DFT results

[PBE] rhombohedral ordered Cd0.2Zn0.8S0.2Se0.8 (R3m): calculated bandgap = 0.7 eV
[HSE06] monoclinic BiSbS3 (C2): calculated bandgap = 2.0 eV
[LDA] hexagonal NbSTe (P-6m2), P-6m2 ordering, 5% unlike pairs: calculated bandgap = 0.0 eV
[PBEsol] tetragonal ordered Hf0.25Zr0.75S2 (P-4m2), pressurized to 3 GPa: calculated bandgap = 0.7 eV